First-principles data

GeSi2 in Amm2, neutral Ge vacancy (next to 1 Ge and 3 Si), 36-atom cell, Ge-rich / HSE06 (remark: doubtful: it includes the strain energy of another functional's geometry) / formation enthalpy: 4.29 eV
Sr2Rh4Sn3Bi in P-4m2, neutral Sn-on-Rh antisite (site 2 of 3), 30-atom cell, from the pure elements / PET-OMAD-S (machine-learned potential) / formation enthalpy: 1.28 eV
BiZn2Au10 in P-1, neutral V(Zn) center, 26-atom cell, chemical potentials of the pure elements / PBEsol / formation enthalpy: 1.00 eV
VTiCN in R3m, neutral C vacancy (next to 6 V), 32-atom cell, from the pure elements / r²SCAN / formation enthalpy: -0.09 eV
V2MgO2F8, neutral Va(V) center in a sheet, 26-atom cell, chemical potentials of the pure elements / r²SCAN+D3(BJ)-ATM / formation enthalpy: 16.67 eV
Sr2Zn3Al5 in P-4m2, neutral Zn-on-Al antisite (site 2 of 4), 30-atom cell, from the pure elements / MACE-MPA-0 (machine-learned potential) / formation enthalpy: 0.02 eV
MgHf2Pd9 in P4/mmm, neutral Pd-on-Hf antisite, 24-atom cell, from the pure elements / r²SCAN+SOC / formation enthalpy: 3.84 eV
Ag8SeTe3 in P1, neutral V(Ag) center (next to 3 Ag, 1 Se and 3 Te), 24-atom cell, chemical potentials of the pure elements / r²SCAN / formation enthalpy: 0.49 eV
Sc8As3Te4S in R-3m, neutral H interstitial, 32-atom cell, from the pure elements / HSE06 (remark: doubtful: it includes the strain energy of another functional's geometry) / formation enthalpy: 0.32 eV
InGa2P3 in P2, neutral Ga vacancy (site 3 of 3), 24-atom cell, from the pure elements / r²SCAN / formation enthalpy: 4.57 eV
AlGaIn2As4 in R3m, neutral Al(In) center (site 1 of 2), 32-atom cell, chemical potentials of the pure elements / MACE-MPA-0 (machine-learned potential) / formation enthalpy: -0.53 eV
Li2BaMnV2O8 in P-3, neutral O vacancy (5-fold site), 42-atom cell, from the pure elements / PBEsol / formation enthalpy: 5.08 eV